Computed values

TASK gives a vacancy on an O site with Cl incorporated, near the interface of SiO2 on Si3N4 (at a depth of 0.2 Å in amorphous Si3N4 from interface 1) (remark: one site in one model; a metastable level in HSE06; the defect moves or rebonds away from this site; the same calculation in HSE06 missed its lab check) a transition level above valence band of amorphous Si3N4 (0/-1) of 0.84 eV.